First-principles data

cubic Ti₃Sn (space group Pm-3m, #221), Nb_Sn defect, 1 in 8 by DFT-PBEsol -> substitution energy 1.23 eV
monoclinic Mg₂Cd₂STe₃ (space group Cm, #8), (010) face, 11.1 Å film by HISS (remark: doubtful: it includes the strain energy of another functional's geometry) -> surface energy γ 0.33 J m-2